{"compound": "HfO₂ (amorphous) between the (111) faces of two platinum electrodes", "system": "Pt atom (bonded to 1 N at 1.96 Å, 7 Pt at 2.71 to 2.83 Å and 1 Hf at 3.50 Å; bonded to the added N; in the electrode's outer plane) at interstitial N (0.9 Å outside the electrode's outer plane) in a stack", "method": "LAK ΔSCF on r2SCAN geometries", "remark": "atoms' shifts narrowly missed their lab check; one small model of the interface; the stack has a lower, rebuilt form", "ΔBE of Pt 4f (reference: mean line inside the electrode, defect absent) [eV]": 0.62}